Calculated properties

monoclinic HgIn2(P2S6)2 in No. 3 by r2SCAN+rVV10 -> bulk elastic modulus 28 GPa
rhombohedral NiInRh2O6 in No. 146 by DFT-r2SCAN -> bulk elastic modulus 198 GPa
monoclinic Ni34PdPt4AuSnGe38B in No. 8 by DFT-r2SCAN -> bulk elastic modulus 146 GPa
rhombohedral hydrogen silsesquioxane in No. 166 by r2SCAN+D4 -> bulk elastic modulus 48 GPa
triclinic Mg11Zn4TiS16 in No. 1 by DFT-r2SCAN -> bulk elastic modulus 64 GPa
HfMo2 in Fd-3m by DFT-r2SCAN -> bulk elastic modulus 205 GPa
Rb2CdO2 in P21/c by DFT-r2SCAN -> bulk elastic modulus 44 GPa
hexagonal hafnium(IV) nitride in No. 176 by DFT-r2SCAN -> bulk elastic modulus 195 GPa; vs measured: Hf3N4 (cubic (c-Hf3N4), I-43d): bulk modulus 227 GPa
Y8RhSe7 in Cmmm by DFT-r2SCAN -> bulk elastic modulus 75 GPa
tetragonal BaTi3N4 in No. 129 by DFT-r2SCAN -> bulk elastic modulus 143 GPa
tetragonal TiWPd6 in No. 123 by DFT-r2SCAN -> bulk elastic modulus 219 GPa
AlIrV2O8 in C2/m by r2SCAN+U -> bulk elastic modulus 179 GPa
tetragonal ZnBeTe2 in No. 115 by DFT-r2SCAN -> bulk elastic modulus 54 GPa
CaYPt2Sb2 in P-4m2 by DFT-r2SCAN -> bulk elastic modulus 91 GPa
HgCd2ZnO4 in Pc by DFT-r2SCAN -> bulk elastic modulus 113 GPa
orthorhombic PbSc2Se4 in No. 62 by r2SCAN+rVV10 -> bulk elastic modulus 63 GPa
YCoGe in P4/nmm by DFT-r2SCAN -> bulk elastic modulus 89 GPa
monoclinic CmTi2O6 in No. 12 by r2SCAN+U -> bulk elastic modulus 142 GPa
monoclinic TiCr4As3S in No. 12 by DFT-PBEsol -> bulk elastic modulus 154 GPa
trigonal CBTSe in No. 152 by r2SCAN+rVV10 -> bulk elastic modulus 50 GPa
monoclinic germanium dioxide in No. 15 by DFT-r2SCAN -> bulk elastic modulus 32 GPa; vs measured: GeO2 (rutile type, P42/mnm): bulk modulus 265 GPa (K' fixed at 4, high-pressure X-ray diffraction)
monoclinic Zr2O3(OH)2 in No. 14 by DFT-r2SCAN -> bulk elastic modulus 110 GPa
rhombohedral Pt4AsTe3 in No. 166 by DFT-r2SCAN -> bulk elastic modulus 36 GPa
rhombohedral Ca4Ga2As2S3 in No. 166 by DFT-r2SCAN -> bulk elastic modulus 62 GPa
rhombohedral NiAl2TiO6 in No. 146 by r2SCAN+U -> bulk elastic modulus 231 GPa
tetragonal ordered Ga0.5Al0.5Sb in No. 115 by DFT-r2SCAN -> bulk elastic modulus 55 GPa
rhombohedral Ba2PI in No. 166 by r2SCAN+rVV10 -> bulk elastic modulus 30 GPa
rhombohedral Sc6B8NCl in No. 160 by DFT-r2SCAN -> bulk elastic modulus 159 GPa
Sc3In(AsO4)4 in P-4m2 by DFT-r2SCAN -> bulk elastic modulus 160 GPa
orthorhombic Zr11TiGe2N4Te2 in No. 25 by DFT-r2SCAN -> bulk elastic modulus 154 GPa
monoclinic tantalum ditelluride in No. 12 by r2SCAN+D4 -> bulk elastic modulus 37 GPa
tetragonal Li3Zn4NbS8 in No. 81 by DFT-r2SCAN -> bulk elastic modulus 49 GPa